Computed values

## Cs2NaMo3O9F3 (space group R3)
r²SCAN+rVV10 results
total magnetic moment per atom: 0.00 μB per atom

## Ni2TiRuCl12 (space group P312)
r²SCAN+U+rVV10 results
remark: the magnetic order is undecided
total magnetic moment per atom: 0.12 μB per atom

## ZnSnSiO<sub>5</sub> (space group P-1)
r²SCAN+rVV10 results
total magnetic moment per atom: 0.00 μB per atom

## Hf<sub>2</sub>B (space group I4/mcm)
r2SCAN results
total magnetic moment per atom: 0.00 μB per atom

## BiSbCl<sub>8</sub> (space group P2)
rev-vdW-DF2 results
total magnetic moment per atom: 0.00 μB per atom

## ScTa<sub>3</sub>N<sub>6</sub> (space group Pmc2<sub>1</sub>)
r2SCAN results
total magnetic moment per atom: 0.00 μB per atom

## Y<sub>2</sub>BeSi<sub>3</sub> (space group P6/mmm)
r2SCAN results
total magnetic moment per atom: 0.00 μB per atom

## BaBiAs<sub>2</sub> (space group C2/m)
r2SCAN results
total magnetic moment per atom: 0.00 μB per atom

## Cr<sub>2</sub>IrSe<sub>5</sub> (space group C2/m)
r²SCAN+rVV10 results
total magnetic moment per atom: 0.68 μB per atom

## CoCrZrO<sub>5</sub> (space group P2<sub>1</sub>/c)
r²SCAN+U results
total magnetic moment per atom: 0.00 μB per atom

## Fe<sub>2</sub>OCl<sub>4</sub> (space group Cmc2<sub>1</sub>)
r²SCAN+U+rVV10 results
total magnetic moment per atom: 0.00 μB per atom

## HfSi<sub>2</sub>N<sub>4</sub> (space group Cc)
r2SCAN results
total magnetic moment per atom: 0.00 μB per atom

## Ca<sub>2</sub>TiSe<sub>4</sub> (space group P1)
r2SCAN results
total magnetic moment per atom: 0.00 μB per atom

## Cu<sub>4</sub>AlTe<sub>5</sub> (space group I-4)
BEEF-vdW results
total magnetic moment per atom: 0.00 μB per atom

## BaRu<sub>6</sub>O<sub>12</sub> (space group I4/m)
r2SCAN results
total magnetic moment per atom: 0.00 μB per atom

## NiW2O7 (space group P-1)
r²SCAN+U+rVV10 results
total magnetic moment per atom: 0.00 μB per atom

## FeAlSb (space group P3m1)
r²SCAN+rVV10 results
remark: the magnetic order is undecided
total magnetic moment per atom: 0.83 μB per atom

## Mn<sub>3</sub>Pd (space group R-3m)
r2SCAN results
total magnetic moment per atom: 0.90 μB per atom

## SO (space group P-1)
r²SCAN+rVV10 results
total magnetic moment per atom: 0.00 μB per atom

## Zr3TiB8 (space group Pmmm)
r2SCAN results
total magnetic moment per atom: 0.00 μB per atom

## In5BiSe (space group P-3m1)
r²SCAN+rVV10 results
total magnetic moment per atom: 0.00 μB per atom

## TaNF<sub>2</sub> (space group Pnma)
r²SCAN+rVV10 results
total magnetic moment per atom: 0.00 μB per atom

## ScIn<sub>3</sub>S<sub>6</sub> (space group I4<sub>1</sub>/amd)
r²SCAN+rVV10 results
total magnetic moment per atom: 0.00 μB per atom

## YTiN (space group P-3)
r2SCAN results
remark: the magnetic order is undecided
total magnetic moment per atom: 0.05 μB per atom

## marcasite-type FeSe<sub>2</sub> (space group Pnnm)
PBEsol results
total magnetic moment per atom: 0.00 μB per atom

## LaMg<sub>3</sub>N<sub>3</sub> (space group I4<sub>1</sub>32)
r2SCAN results
total magnetic moment per atom: 0.00 μB per atom

## Al(N<sub>3</sub>)<sub>3</sub> (space group R-3m)
r2SCAN results
total magnetic moment per atom: 0.00 μB per atom

## Mn<sub>3</sub>ClF<sub>5</sub> (space group Cmmm)
r²SCAN+U results
total magnetic moment per atom: 0.00 μB per atom

## ZnScO (space group P-3)
r2SCAN results
remark: the magnetic order is undecided
total magnetic moment per atom: 0.02 μB per atom

## TiNb<sub>4</sub>Te<sub>2</sub>S<sub>6</sub> (space group P-1)
r2SCAN results
remark: the magnetic order is undecided
total magnetic moment per atom: 0.06 μB per atom

## Fe<sub>2</sub>S<sub>3</sub> (space group R-3c)
r²SCAN+rVV10 results
total magnetic moment per atom: 0.00 μB per atom

## Li3FeN2 (space group Ia-3)
HSE06 results
total magnetic moment per atom: 0.00 μB per atom